Calculated properties

Ag2PdSn4 [R-3m] was studied in DFT-PBEsol, where its lowest optical phonon at the zone centre (negative if imaginary) equals 40.91 cm⁻¹.